- (0001) face of ruthenium with 25% of its hcp hollows filled by oxygen in a 2×2 superstructure, O atom (in CH3O; bonded to C, and to 3 Ru of the surface) of the adsorbed product of the step MeOH → OMe* + H* (MeOH dissociates at a bond to H), coverage = 0.99/nm2: r²SCAN+rVV10 (remark: the product may have lower forms) bond length O-C 1.43 Å, shortest bond length O-Ru (to the surface) 2.12 Å, longest bond length O-Ru (to the surface) 2.15 Å, height above the adsorbate-free surface's top heavy atom 0.4 Å